Relaxed structures from a DFT study of CoCp2 adsorbed on amorphous SiO2 with 4.1 OH per nm²

They can include metastable forms and reference structures, such as a clean host or a free molecule. Learned potentials proposed many of the starting structures, and made any amorphous part.

A slab (C10CoH22O60Si29, net moment 1 μB), relaxed in r2SCAN+rVV10 with the first 34 atoms held:
122
Lattice="12.0481 0 0 -0.1842 12.0409 0 0 0 32" pbc="T T F"
H 6.495 8.504 5
H 1.397 2.37 5.221
H 5.891 4.253 5.189
H 11.44 11.547 5.236
O 0.269 11.591 5.618
O 0.771 2.226 5.933
O 8.161 3.645 6.092
H 10.633 4.226 6.212
Si 6.606 3.958 6.436
Si 6.571 8.685 6.449
Si 0.771 0.764 6.654
O 7.192 10.182 6.744
H 2.94 4.14 6.884
Si 9.444 3.98 7.027
O 5.941 2.668 7.147
O 7.549 7.546 7.092
O 5.076 8.57 7.086
O 2.237 0.405 7.21
O 6.488 5.182 7.481
O 9.145 0.083 7.704
O 11.695 0.874 7.784
O 9.067 5.368 7.81
O 3.884 10.753 7.875
O 9.703 2.679 7.951
Si 7.654 6.183 7.968
Si 7.948 10.878 8
Si 3.326 0.06 8.346
Si 10.2 1.178 8.301
Si 4.285 9.267 8.312
O 8.806 9.659 8.647
O 2.967 8.441 8.835
O 6.863 11.426 9.101
O 5.329 9.28 9.562
O 2.308 11.819 9.685
Si 3.018 4.297 8.327
O 3.029 5.893 8.455
O 4.473 1.162 8.661
Si 5.368 2.513 8.67
O 4.381 3.741 8.991
O 1.799 3.603 9.143
O 7.327 6.417 9.538
Si 2.85 7.019 9.567
O 6.53 2.626 9.812
O 10.359 1.102 9.903
Si 9.199 9.473 10.213
O 1.396 6.774 10.252
O 10.688 9.999 10.48
O 11.73 3.286 10.561
O 4.124 7.032 10.584
Si 1.298 3.319 10.658
O 9.006 7.96 10.716
Si 7.112 11.491 10.706
O 9.045 3.181 10.786
Si 10.455 2.363 10.925
Si 4.963 8.401 10.912
O 7.972 0.863 11.028
Si 7.611 2.434 11.012
Si 7.663 7.08 10.969
Si 2.011 0.286 11.138
O 8.177 10.356 11.099
O 1.952 1.922 11.2
O 0.338 11.789 11.382
O 6.406 7.985 11.492
O 1.709 4.58 11.632
Si 1.18 6.127 11.729
O 5.874 11.332 11.736
O 3.979 9.268 11.849
Si 11.414 10.582 11.801
O 7.96 6.047 12.172
O 2.782 11.642 12.259
O 10.733 1.83 12.416
O 11.735 6.125 12.373
O 0.213 9.321 12.358
O 7.124 2.753 12.524
O 1.965 7.212 12.666
O 10.332 11.219 12.842
Si 3.382 10.294 12.951
Si 1.179 8.481 13.35
Si 5.964 11.28 13.388
Si 10.31 0.683 13.481
H 3.228 2.251 13.456
H 8.035 10.442 13.569
Si 8.28 6.436 13.731
O 8.747 0.932 13.798
H 0.84 3.441 13.836
O 9.744 7.159 13.767
Si 7.394 1.846 13.877
Si 11.244 6.606 13.869
O 2.286 9.521 13.868
O 7.138 10.262 13.872
O 4.579 10.685 13.942
O 6.225 0.733 13.966
H 3.279 6.144 14.139
H 7.052 8.295 14.163
C 2.694 2.3 14.392
O 7.152 7.359 14.391
O 0.196 7.77 14.429
H 5.358 4.491 14.5
C 1.42 2.932 14.592
O 8.418 5.065 14.604
O 11.187 0.768 14.821
H 11.926 1.39 14.894
O 11.217 5.349 14.907
H 9.307 4.923 14.965
H 7.601 3.685 15.072
C 3.559 5.695 15.077
O 7.312 2.757 15.186
H 0.009 5.008 15.24
C 4.682 4.818 15.275
C 3.102 1.69 15.614
H 4.017 1.139 15.764
Co 2.949 3.803 15.766
C 1.121 2.832 15.977
C 2.903 5.839 16.312
H 0.244 3.208 16.485
H 2.019 6.428 16.509
C 2.17 2.065 16.603
C 4.763 4.482 16.646
H 5.486 3.818 17.093
C 3.615 5.036 17.273
H 2.216 1.817 17.652
H 3.344 4.92 18.312

A slab (C10CoH22O60Si29, net moment 1 μB), relaxed in r2SCAN+rVV10 with the first 34 atoms held:
122
Lattice="12.0481 0 0 -0.1842 12.0409 0 0 0 32" pbc="T T F"
H 6.495 8.504 5
H 1.397 2.37 5.221
H 5.891 4.253 5.189
H 11.44 11.547 5.236
O 0.269 11.591 5.618
O 0.771 2.226 5.933
O 8.161 3.645 6.092
H 10.633 4.226 6.212
Si 6.606 3.958 6.436
Si 6.571 8.685 6.449
Si 0.771 0.764 6.654
O 7.192 10.182 6.744
H 2.94 4.14 6.884
Si 9.444 3.98 7.027
O 5.941 2.668 7.147
O 7.549 7.546 7.092
O 5.076 8.57 7.086
O 2.237 0.405 7.21
O 6.488 5.182 7.481
O 9.145 0.083 7.704
O 11.695 0.874 7.784
O 9.067 5.368 7.81
O 3.884 10.753 7.875
O 9.703 2.679 7.951
Si 7.654 6.183 7.968
Si 7.948 10.878 8
Si 3.326 0.06 8.346
Si 10.2 1.178 8.301
Si 4.285 9.267 8.312
O 8.806 9.659 8.647
O 2.967 8.441 8.835
O 6.863 11.426 9.101
O 5.329 9.28 9.562
O 2.308 11.819 9.685
Si 3.01 4.294 8.331
O 3.01 5.89 8.463
O 4.473 1.163 8.662
Si 5.365 2.516 8.668
O 4.381 3.745 8.988
O 1.802 3.591 9.155
O 7.319 6.421 9.535
Si 2.852 7.021 9.574
O 6.533 2.63 9.804
O 10.355 1.096 9.903
Si 9.198 9.47 10.213
O 1.413 6.796 10.286
O 10.688 9.989 10.487
O 11.732 3.272 10.568
O 4.138 7.03 10.578
Si 1.301 3.313 10.675
O 9 7.959 10.714
Si 7.111 11.492 10.703
O 9.049 3.177 10.794
Si 10.458 2.355 10.927
Si 4.962 8.402 10.912
O 7.971 0.864 11.02
Si 7.611 2.434 11.004
Si 7.654 7.082 10.965
Si 2.011 0.284 11.139
O 8.183 10.362 11.104
O 1.957 1.915 11.212
O 0.335 11.785 11.373
O 6.409 8.001 11.492
O 1.698 4.578 11.639
O 5.87 11.335 11.731
Si 1.188 6.124 11.752
O 3.97 9.264 11.849
Si 11.438 10.561 11.798
O 7.936 6.045 12.165
O 11.719 6.161 12.34
O 0.256 9.309 12.337
O 2.765 11.63 12.272
O 10.732 1.805 12.416
O 7.113 2.744 12.513
O 1.978 7.17 12.727
O 10.37 11.189 12.87
Si 3.368 10.28 12.956
Si 1.18 8.451 13.365
Si 5.954 11.28 13.382
Si 10.291 0.662 13.462
H 7.997 10.374 13.456
H 3.913 2.747 13.551
Si 8.248 6.452 13.723
O 9.699 7.205 13.735
O 8.727 0.896 13.768
Si 11.192 6.616 13.831
Si 7.389 1.839 13.861
O 2.283 9.505 13.887
O 7.128 10.257 13.858
O 4.57 10.682 13.94
O 6.217 0.73 13.971
H 1.533 1.604 14.107
H 7.007 8.301 14.145
C 3.17 3.136 14.231
O 7.104 7.366 14.377
O 0.143 7.777 14.416
C 1.906 2.525 14.525
O 8.392 5.099 14.616
O 11.203 0.882 14.782
O 11.105 5.332 14.819
H 11.866 4.722 14.893
H 9.316 4.935 14.887
H 7.621 3.698 15.034
C 3.286 4.298 15.017
H 4.131 4.968 15.054
O 7.372 2.757 15.164
C 1.2 3.353 15.443
H 11.116 0.265 15.51
C 2.101 4.399 15.823
H 4.355 0.162 15.943
H 0.278 3.084 15.937
Co 3.016 2.614 16.256
H 1.905 5.17 16.555
C 4.044 0.875 16.691
H 5.794 2.246 16.836
H 1.988 0.142 17.226
C 4.814 1.956 17.18
C 2.778 0.862 17.38
C 3.981 2.685 18.071
C 2.744 1.97 18.242
H 4.245 3.602 18.576
H 1.92 2.272 18.87
